Simulation summary

Compound, Symmetry, Method, Reflectance at a wavelength of 450 nm [%], Reflectance at a wavelength of 550 nm [%], Reflectance at a wavelength of 633 nm [%], Reflectance at a wavelength of 650 nm [%]
orthorhombic Ti2VAl, Cmcm, DFT (r2SCAN), 55, 53, 55, 55